According to optB88-vdW//rev-vdW-DF2, the reaction Mo((CH3)3CN)2* → Mo((CH3)3CN)* + (CH3)3CN* on Si-terminated hexagonal MoSi2(10-11) (remark: the same calculation in rev-vdW-DF2 missed its lab check) has a forward barrier Ea,fwd, referenced to the adsorbed reactant of 0.62 eV.
According to optB88-vdW//rev-vdW-DF2, the reaction Ta(N(CH3)2)3(NH)* → Ta(N(CH3)2)3* + NH* on N-terminated ε-TaN(10-11) (remark: the same calculation in rev-vdW-DF2 missed its lab check; the saddle has no imaginary mode on a rigid slab) has a forward barrier Ea,fwd, referenced to the adsorbed reactant of 1.08 eV.
At the optB88-vdW//rev-vdW-DF2 level, the reaction RuOF* → RuF* + O* on Ru(0001) (remark: the same calculation in rev-vdW-DF2 missed its lab check) shows a forward barrier Ea,fwd, referenced to the adsorbed reactant of 0.26 eV.
According to optB88-vdW//rev-vdW-DF2, the surface dissociation step C2H2(ad) → 2 CH(ad) on RhAl(110), Al/Rh termination (remark: the same calculation in rev-vdW-DF2 missed its lab check) has a forward barrier Ea,fwd, referenced to the adsorbed reactant of 2.01 eV and a transition-state level on the energy profile, with the gas-phase reactant as zero of -0.23 eV.
At the rev-vdW-DF2 level, CH2NH(a) → CH2N(a) + H(a) on CoAl(110)-Al/Co (remark: this method missed its lab check) shows a forward barrier Ea,fwd, referenced to the adsorbed reactant of 0.63 eV and a transition-state level on the energy profile, with the gas-phase reactant as zero of -1.38 eV.
At the r²SCAN+rVV10//rev-vdW-DF2 level, the elementary step RhCl(CO)2* → RhCl(CO)* + CO* on Rh(111) at an Cl precoverage of 3.0 nm⁻² (1.01 nm² surface supercell) (remark: the same calculation in rev-vdW-DF2 missed its lab check on clean surfaces' barriers; the slab's lower magnetic state isn't used) shows a forward barrier Ea,fwd, referenced to the adsorbed reactant of 0.14 eV, an Ea,rev (from separately adsorbed products) of 0.62 eV, a transition-state level on the energy profile, with the gas-phase reactant as zero of -3.82 eV and a ΔETS relative to the clean surface (gas-phase reference for both) of 0.00 eV.
According to r²SCAN+rVV10//rev-vdW-DF2, the reaction Al(EtCp)Cl2* → Al(EtCp)Cl* + Cl* on Al-terminated RuAl(100) (remark: the same calculation in rev-vdW-DF2 missed its lab check; the saddle has no imaginary mode on a rigid slab; the top lies below the separated reactants or products) has a forward barrier Ea,fwd, referenced to the adsorbed reactant of 0.30 eV and a transition-state level on the energy profile, with the gas-phase reactant as zero of -2.00 eV.
According to RPBE//rev-vdW-DF2, SiHCl2(a) → SiCl2(a) + H(a) on CoSi(100)-Co/Si (remark: the top lies below the separated reactants or products) has a forward barrier Ea,fwd, referenced to the adsorbed reactant of 0.19 eV.
At the optB88-vdW//rev-vdW-DF2 level, SiClI3(a) → SiI3(a) + Cl(a) on NiSi(111)-Ni/Si (remark: the same calculation in rev-vdW-DF2 missed its lab check; the path may rise further; a lower path, on which other bonds change too, may exist; only an estimate, as no saddle converged) shows a forward barrier Ea,fwd, referenced to the adsorbed reactant of 0.42 eV and a transition-state level on the energy profile, with the gas-phase reactant as zero of -0.46 eV.
According to r²SCAN+rVV10//rev-vdW-DF2, SiHOH* dissociation into OH* and SiH* on Mo(111) (remark: the same calculation in rev-vdW-DF2 missed its lab check) has a forward barrier Ea,fwd, referenced to the adsorbed reactant of 0.47 eV.
According to optB88-vdW//rev-vdW-DF2, CHNH* dissociation to CH* + NH* on NbSi2(10-12)-Si (remark: the same calculation in rev-vdW-DF2 missed its lab check) has a forward barrier Ea,fwd, referenced to the adsorbed reactant of 0.60 eV.
According to rev-vdW-DF2, the elementary step CH3NHC* → CH3NC* + H* on the Si-terminated (011) surface of MnP-type RhSi (axes b < a < c) (remark: this method missed its lab check) has a forward barrier Ea,fwd, referenced to the adsorbed reactant of 1.02 eV.
According to rev-vdW-DF2, the reaction Al(CH3CH(CH2)CH3)(Cp)* → Al(CH3CH(CH2)CH3)* + (Cp)* on Al/Ir-terminated IrAl(110) (remark: this method missed its lab check; the saddle is mainly another motion than the bond's breaking) has a forward barrier Ea,fwd, referenced to the adsorbed reactant of 0.76 eV.
At the rev-vdW-DF2 level, the dissociation of Mo(N(CH3)2)(NH2)* into Mo(NH2)* and N(CH3)2* on Mo/N-terminated β-Mo2N(001) (remark: this method missed its lab check; the saddle has no imaginary mode on a rigid slab; an earlier saddle may be higher) shows a forward barrier Ea,fwd, referenced to the adsorbed reactant of 1.22 eV.
At the r²SCAN+rVV10//rev-vdW-DF2 level, Cl loss from SiCl3CH3* to give SiCl2CH3* and Cl* on Si-terminated C49-TiSi2(021) (a axis shortest, b axis longest) (remark: the same calculation in rev-vdW-DF2 missed its lab check) shows a forward barrier Ea,fwd, referenced to the adsorbed reactant of 0.82 eV and a transition-state level on the energy profile, with the gas-phase reactant as zero of 0.43 eV.
According to rev-vdW-DF2, the dissociation of adsorbed SiH2Cl2 into adsorbed SiHCl2 and H on W(110) (remark: this method missed its lab check; it probably has a faster way to split) has a forward barrier Ea,fwd, referenced to the adsorbed reactant of 0.04 eV and a transition-state level on the energy profile, with the gas-phase reactant as zero of -2.70 eV.
According to rev-vdW-DF2, hydrogen transfer to the surface (SiH3N(CH3)2* → SiH2N(CH3)2* + H*) on Si-terminated CoSi2(111) with an initial Si adatom density of 16.1 nm⁻² (1.12 nm² surface supercell) (remark: this method missed its lab check on clean surfaces' barriers) has a forward barrier Ea,fwd, referenced to the adsorbed reactant of 0.45 eV and a transition-state level on the energy profile, with the gas-phase reactant as zero of -0.33 eV.
At the RPBE//rev-vdW-DF2 level, SiBr3N(CH3)2* dissociation to N(CH3)2* + SiBr3* on TaSi2(10-12)-Si (remark: the reactant is unbound in this method, so this means little) shows a forward barrier Ea,fwd, referenced to the adsorbed reactant of 1.29 eV.
According to RPBE//rev-vdW-DF2, the transfer of one hydrogen atom from NH3* to the surface, leaving NH2*, on Ir(111) initially covered with 1.9 EtCp groups/nm² (1.61 nm² surface supercell) has a forward barrier Ea,fwd, referenced to the adsorbed reactant of 1.47 eV and an Ea,rev (from separately adsorbed products) of 1.21 eV.
According to RPBE//rev-vdW-DF2, CH3NH(a) → CH2NH(a) + H(a) on TiN(100)-N/Ti has a forward barrier Ea,fwd, referenced to the adsorbed reactant of 1.13 eV.
According to rev-vdW-DF2, AlBrCl2* → AlBrCl* + Cl* on the Al-terminated Al3Ta(110) surface (remark: this method missed its lab check) has a forward barrier Ea,fwd, referenced to the adsorbed reactant of 0.50 eV and a transition-state level on the energy profile, with the gas-phase reactant as zero of -1.87 eV.
At the rev-vdW-DF2 level, COOH* → CO* + OH* on Ru/Si-terminated RuSi(110) with the CsCl structure (remark: this method missed its lab check) shows a forward barrier Ea,fwd, referenced to the adsorbed reactant of 0.35 eV.
At the rev-vdW-DF2 level, the reaction Al(N(CH3)2)(C2H5)2* → Al(N(CH3)2)(C2H5)* + C2H5* on Al/Sc-terminated Al3Sc(111) (remark: this method missed its lab check) shows a forward barrier Ea,fwd, referenced to the adsorbed reactant of 0.50 eV and a transition-state level on the energy profile, with the gas-phase reactant as zero of -1.36 eV.
At the rev-vdW-DF2 level, the conversion of cyclo[C(CHCH3)CHCHCHCH]* to cyclo[C(CHCH2)CHCHCHCH]* + H* over IrSi(011) (Si-terminated, axes chosen so that b < a < c) (remark: this method missed its lab check) shows a forward barrier Ea,fwd, referenced to the adsorbed reactant of 1.21 eV and a transition-state level on the energy profile, with the gas-phase reactant as zero of -1.05 eV.